compound & symmetry & system & functional & result & experiment \\
\hline
tetragonal DyCr4Al8 & I4/mmm, #139 & - & PBE & unit-cell edge length a 8.928 angstrom; unit-cell parameter c 5.052 angstrom & a = 8.87 Å (CeMn4Al8 type) \\
cubic Ge3N4 (germanium nitride) & I-43d, #220 & - & LDA & electron effective mass 0.22 m0 & - \\
monoclinic ScB3N4 & Cm, #8 & - & SevenNet-l3i5 (machine-learned potential) & mean atomic volume 8.5 Å^3/atom & - \\
tetragonal SrVN2 & P4/nmm, #129 & at 20 GPa & r2SCAN & unit-cell edge length a 3.697 angstrom; unit-cell parameter c 7.163 angstrom; ρ_calc 5.650 g cm⁻³; nearest-neighbor distance averaged over all atoms 1.967 angstrom; mean V-site bond distance (CN = 5) 1.903 angstrom & - \\
trigonal V2N (divanadium nitride) & P-31m, #162 & using the Nb2N cell parameters & PBEsol & DOS near E_F (about ±0.2 eV) 0.931 states/eV per atom & - \\
orthorhombic Pb2ZrRuO6 & Amm2, #38 & - & SevenNet-l3i5 (machine-learned potential) & lowest zone-centre optic mode frequency (negative when imaginary) -44.51 1/cm & - \\
CuMg4As3 & P-6m2 & - & PBEsol & mean atomic volume 21.1 Å^3/atom & - \\
monoclinic ordered Ga0.5Al0.5NO4 & C2, #5 & +1.6% equibiaxial strain in (001) & PBE & elastic strain energy 0.915 meV per atom; average in-plane stress (σ_xx + σ_yy)/2 (tensile > 0) 1.222 GPa & - \\
GeSi3 & C2 & -1.5% biaxial strain in the (001) plane & GFN1-xTB (tight binding) & mean atomic volume 23.3 Å^3/atom & - \\
tetragonal SrO (strontium oxide) & P4/nmm, #129 & - & LDA & lowest zone-centre optic mode frequency (negative when imaginary) 136.9 1/cm & - \\
tetragonal LiBPbO4 & I-4, #82 & - & r2SCAN & calculated band-gap energy 1.83 eV & - \\
PrScAgZn & P4mm & - & WC & DOS near E_F (about ±0.2 eV) 3.052 states/eV per atom; spin polarisation near the Fermi level 74.88 %; largest local spin magnetic moment μ_spin 2.252 μ_B & - \\
monoclinic CrF2 (chromium(II) fluoride) & P2_1/c, #14 & - & PBEsol & net spin moment 1.33 μB per atom & - \\
MnP-type ZrTe & Pnma & - & PBE & longest Zr–neighbour distance in the first coordination sphere 3.252 angstrom & - \\
RbLiTa2O6 & Amm2 & -3% biaxial strain in the (001) plane & HSE06@PBE & calculated band-gap energy 4.40 eV & - \\
orthorhombic ZrHf2Nb2N5 & Imm2, #44 & - & PBE & DOS near E_F (about ±0.2 eV) 0.398 states/eV per atom & - \\